Calculated properties

* Ga single atom on defective free-standing graphene with one C vacancy: RPBE on r2SCAN+rVV10 geometries (remark: the same calculation in r2SCAN+rVV10 missed its lab check) binding energy at the most stable site, relative to the free atom (positive = bound) 3.64 eV, transition-state energy for penetration relative to the free atom -1.72 eV, ΔE at the most stable site, relative to an adatom on the defect-free sheet -3.16 eV, energy difference between the penetration transition state and an adatom on the pristine sheet, positive if the transition state is higher -1.24 eV
* polar orthorhombic (Pca21) Hf0.5Zr0.5O2 with Al on 6.25% of the cation sites and compensating vacancies on 1.56% of the O sites, (001) film at 0% biaxial strain, one quasi-random Hf15Zr15Al2O63 cell, uniform polarization reversal with the polar and spacer layers swapping roles: HSE06 on r2SCAN+rVV10 geometries (remark: not checked against measurements) ferroelectric switching barrier 28.6 meV per formula unit